1. thermal Ru(chd)(CO)₃/O₂/H₂ ALD process for Ru on Ru(101̄5), doses: 10 Pa for 2 s then 100 Pa for 10 s then 100 Pa for 10 s, with 5 s purges, chd: 1,3-cyclohexadiene: a mean-field microkinetic model on RPBE//rev-vdW-DF2 (worse than guessing on published processes) (remark: this model missed its lab check; every site acts as a step edge in the model; the precursor already loosens a ligand as it lands; the model has no sink for the precursor's carbon, so any that stays limits growth; saturation is unsure, as dense layers rebuild the surface) ALD window start temperature (temperature scan 50 to 400 °C) 75 °C
2. thermal ALD of rhodium on the (111) surface of Rh from (methylcyclopentadienyl)(1,3-cyclohexadiene)rhodium and then N₂O, doses: 10 Pa for 2 s then 100 Pa for 10 s, with 5 s purges, chd: 1,3-cyclohexadiene: a mean-field microkinetic model on rev-vdW-DF2 (worse than guessing on published processes) (remark: this model missed its lab check; the model has no sink for the precursor's carbon, so any that stays limits growth; rests on which adsorbates are assumed to crowd each other; the precursor may go on decomposing, so the real window may end far lower; the film may be impure) ALD window start temperature (temperature scan 50 to 400 °C) 275 °C
3. thermal ALD of Cu on Cu(111) from Cu(P(CH3)3)Cp, then NH3, then H2, doses: 10 Pa for 2 s then 100 Pa for 10 s then 100 Pa for 10 s, with 5 s purges: a mean-field microkinetic model on rev-vdW-DF2 (worse than guessing on published processes) (remark: this model missed its lab check; the precursor already loosens a ligand as it lands; the model has no sink for the precursor's carbon, so any that stays limits growth; the precursor may go on decomposing, so the real window may end far lower; the film may be impure) ALD window start temperature (temperature scan 50 to 400 °C) 50 °C